Computed values

## K<sub>2</sub>UO<sub>2</sub>Se<sub>2</sub> (C2/m)
DFT-r2SCAN results
conduction-band effective mass: 10.00 m_e

## ordered Rb<sub>1.5</sub>Na<sub>0.5</sub>WO<sub>4</sub> (P-3m1)
DFT-r2SCAN results
energy separation between the two highest valence bands: 0.00 eV